DFT results

thermal ALD of RuSi on Ru/Si-terminated CsCl-type RuSi(110) from Ru(Me-amd)2(CO)2, then SiH3CH3, doses: 10 Pa for 2 s then 100 Pa for 10 s, with 5 s purges, Me-amd: N,N'-dimethylacetamidinate by a mean-field microkinetic model on r²SCAN+rVV10//rev-vdW-DF2 (worse than guessing on published processes) (remark: this model missed its lab check; growth from the precursor alone may be false; the model has no sink for the precursor's carbon, so any that stays limits growth; no growth of RuSi, with solid Si3N4 favoured; that may be false, as this functional puts deposition too far uphill; not yet steady) => net Ru growth per cycle (200 °C) 0.00 atoms/nm², net Si growth per cycle (200 °C) 0.00 atoms/nm², net Ru growth per cycle (300 °C) 0.012 atoms/nm², net Si growth per cycle (300 °C) 0.018 atoms/nm²
thermal ALD of Ru on Ru(0001) from Ru(chd)(CO)3, then N2O, doses: 10 Pa for 2 s then 100 Pa for 10 s, with 5 s purges, chd: 1,3-cyclohexadiene by a mean-field microkinetic model on RPBE//rev-vdW-DF2 (worse than guessing on published processes) (remark: this model missed its lab check; the model has no sink for the precursor's carbon, so any that stays limits growth; unlimited, CVD-like growth from an endless supply of gas, with solid C favoured) => net Ru growth per cycle (300 °C) 2900 atoms/nm²